DFT results

Crystal  Case  Theory  Remark  Result
amorphous In-Ga-O with In:Ga = 1:1  In atom (neighbours O at 2.04, 2.05, 2.10 and 2.28 Å; nearest metal Ga at 3.07 Å; 2.33 Å from the defect) at an O vacancy with one H 3.4 Å away (charge 0; as H on metal; the missing O was bonded to 3 In and 1 Ga; the metals nearest to the vacant site are In at 1.6 Å, Ga at 2.2 Å, In at 2.3 Å, In at 3.3 Å and Ga at 3.6 Å)  r2SCAN  not checked against measurements; a learned potential made the glass; this method's Ga and In couplings were 30 to 70% too small in two measured radicals; the isotropic part lacks core polarization; this form is never the stable one in HSE06  isotropic ¹¹⁵In hyperfine coupling 738 MHz; principal ¹¹⁵In hyperfine value (smallest in size) 690 MHz; principal ¹¹⁵In hyperfine value (middle in size) 694 MHz; principal ¹¹⁵In hyperfine value (largest in size) 828 MHz
ZnO(0001) (wurtzite, hydroxylated, 5.6 bridging OH/nm²)  surface Zn atom (bonded to 3 O, and to O of the adsorbate; 1.2 Å below the adsorbate-free surface's top heavy atom; one of 2 alike) beside intact adsorbed HCOOH, coverage 0.92 per nm²  r2SCAN ΔSCF on r2SCAN+rVV10 geometries  the slab has an unscreened polarization field; the slab's own field lowers the top's lines by roughly 0.2 eV against the substrate's; at best metastable, as a reacted form is lower; a bond of the surface opens  core-level Zn 2p3/2 binding-energy shift (relative to the substrate's own line) 0.23 eV; initial-state part of the Zn 2p3/2 shift (relative to the substrate's own line) -0.03 eV